Within HSE06 ΔSCF on r²SCAN+rVV10 geometries, a surface In atom (bonded to 3 P, and to N of the adsorbate; 0.1 Å below the adsorbate-free surface's top heavy atom; one of 2 alike) beside the adsorbed product of the step Hf(NMe2)4 → Hf(NMe2)3* + NMe2* on bare InP(110) surface (coverage 0.68 per nm²) (remark: its lab check passed, but had no case like this; its calibration, in a metal, may not carry over; the product may have lower forms) is found to have a core-level In 3d5/2 binding energy (from the vacuum level of the adsorbate-free surface, calibrated to one measured line) of 448.92 eV.

A surface In atom (bonded to 4 O, and to O of the adsorbate; 1.1 Å below the adsorbate-free surface's top heavy atom) beside reacted HCOOH (split into CHO2 (on In and Zn) and H (on O)) on clean a-InGaZnO4 slab (coverage 0.86 per nm²) was studied in PBEsol ΔSCF on r²SCAN+rVV10 geometries (remark: its lab check passed, but had no case like this; one small patch, and a learned potential made the glass; its calibration, in a metal, may not carry over; other products may be lower), where its core-level In 3d5/2 binding energy (from the vacuum level of the adsorbate-free surface, calibrated to one measured line) equals 450.67 eV.

A surface In atom (bonded to 5 O; 1.5 Å below the adsorbate-free surface's top heavy atom) beside the adsorbed product of the step OH* + aniline → NHPh* + H2O on hydroxyl-terminated bixbyite In2O3(111) with 3.4 bridging OH groups per square nanometer (coverage 0.56 per nm²) was studied in r²SCAN ΔSCF on r²SCAN+rVV10 geometries (remark: its calibration, in a metal, may not carry over; the product may have lower forms), where its core-level In 3d5/2 binding energy (from the vacuum level of the adsorbate-free surface, calibrated to one measured line) equals 448.52 eV.